According to DFT-PBEsol, Pb3HfZr2O9 (space group P3m1, #156) has a hole effective mass (harmonic mean over directions) of 0.847 m_e.
According to r²SCAN+D3(BJ), ordered Hf0.5Zr0.5S2 (space group P3m1, #156) has a hole effective mass (harmonic mean over directions) of 0.821 m_e, a modulus of rigidity (Hill average) of 23.63 GPa, a modulus of elasticity (Hill average) of 58.86 GPa, an elastic constant C11 of 147.8 GPa and an elastic constant C12 of 29.61 GPa.
According to WC, MgZn5Se3Te3 (space group P3m1, #156) has a hole effective mass (harmonic mean over directions) of 0.314 m_e.
According to r²SCAN+D3(BJ)-ATM, InAlMgO4 (space group R3m, #160) (+4.5% shear strain between [11-20] and [0001]) (remark: doubtful) has a hole effective mass (harmonic mean over directions) of 2.161 m_e.
According to DFT-r2SCAN, ordered Sn0.5Ge0.25Si0.25O2 (space group Pmmm, #47) has a hole effective mass (harmonic mean over directions) of 1.602 m_e.
According to DFT-PBEsol, Cs3LuBr6 (space group Fm-3m, #225) (at 0.5 GPa) (remark: doubtful) has a hole effective mass (harmonic mean over directions) of 2.343 m_e.
According to DFT-PBEsol, ordered Al1.5Ga0.5O3 (space group R3, #146) (+1% biaxial strain in the (0001) plane) has a hole effective mass (harmonic mean over directions) of 2.048 m_e, a strain energy of 2.708 meV/atom and an average in-plane stress (tensile positive) of 5.218 GPa.
At the DFT-PBE level, ordered Ba0.5Sr0.5Zr0.5Ti0.5O3 (space group Pmmm, #47) (-2.4% uniaxial strain along [010]) (remark: doubtful) shows a hole effective mass (harmonic mean over directions) of 1.309 m_e.
According to DFT-PBEsol, ordered Al0.25Ga0.75P (space group P-43m, #215) (-1.2% biaxial strain in the (001) plane) has a hole effective mass (harmonic mean over directions) of 0.247 m_e, a strain energy of 2.684 meV/atom and an average in-plane stress (tensile positive) of -1.716 GPa.
At the DFT-PBEsol level, MgCdScGa3O8 (space group R3m) (on the lattice of MgCdAlGa3O8) shows a hole effective mass (harmonic mean over directions) of 1.075 m_e.
According to PBE+D3(BJ), InAlS3 (space group Cm, #8) (-3% uniaxial strain along [010], other dimensions held) has a hole effective mass (harmonic mean over directions) of 0.582 m_e, a strain energy of 6.589 meV/atom and a uniaxial stress (tension positive) of -3.473 GPa.
At the DFT-PBE level, Li2Na3Ag3Se4 (space group Cm, #8) (remark: doubtful) shows a hole effective mass (harmonic mean over directions) of 0.424 m_e.
According to DFT-PBE, CdMn2ZnTe4 (space group Cm) has a hole effective mass (harmonic mean over directions) of 0.206 m_e and a largest local magnetic moment (spin contribution) of 4.799 Bohr magnetons.
According to PW91, lithium gallate (space group P4/mmm, #123) (-0.8% uniaxial strain along [001]) has a hole effective mass (harmonic mean over directions) of 1.172 m_e.
According to DFT (LDA), Cs2Ag2TiTe4 (space group P42/mcm, #132) (remark: doubtful) has a hole effective mass (harmonic mean over directions) of 0.646 m_e.
At the vdW-DF2 level, ordered PbZr0.5Hf0.5O3 (space group Cm, #8) (on the lattice of Pb2ZrTiO6) (remark: doubtful) shows a hole effective mass (harmonic mean over directions) of 0.585 m_e.